zero-dimensional perovskite Cs4PbBr6 (R-3c), Bi substituting for Pb, 1 in 4; DFT (r2SCAN); net magnetic moment of the simulation cell (spin only): 1 μ_B; largest atomic spin magnetic moment: 0.505 μ_B
InAlSb2 (R3m), Ge substituting for Al (site 2 of 2), 1 in 8; DFT (r2SCAN) (remark: doubtful); net magnetic moment of the simulation cell (spin only): 0.333 μ_B; largest atomic spin magnetic moment: 0.050 μ_B
Ba₂BiNbO₆ (I4/m), neutral antisite niobium on the bismuth sublattice, 40-atom cell; DFT-PBEsol (remark: doubtful: the moment doesn't fit the electron count, so bands are partly filled on this k-mesh); net magnetic moment of the simulation cell (spin only): 1.778 μ_B; largest atomic spin magnetic moment: 0.518 μ_B
HgZn2SSe2 (Cm), Sb substituting for Se (next to 2 Hg and 2 Zn), 1 in 12; DFT (r2SCAN) (remark: doubtful); net magnetic moment of the simulation cell (spin only): 0.333 μ_B; largest atomic spin magnetic moment: 0.074 μ_B
FeNbO4 (C2/m), N substituting for O (site 2 of 4), 1 in 24; DFT-PBEsol (remark: not the ground state); net magnetic moment of the simulation cell (spin only): 29 μ_B; largest atomic spin magnetic moment: 3.824 μ_B
Rb2Pt3S4 (Fmmm), neutral H interstitial, 36-atom cell; DFT-PBEsol; net magnetic moment of the simulation cell (spin only): 0.994 μ_B; largest atomic spin magnetic moment: 0.224 μ_B
Al3N2P (Cm), neutral P vacancy (site 2 of 2), 36-atom cell; r²SCAN+rVV10; net magnetic moment of the simulation cell (spin only): 1 μ_B; largest atomic spin magnetic moment: 0.100 μ_B
SrVP₂O₈ (C2/m), selenium atom occupying an oxygen lattice site (site 2 of 3), 1 in 24; DFT-PBEsol; net magnetic moment of the simulation cell (spin only): 3 μ_B; largest atomic spin magnetic moment: 0.870 μ_B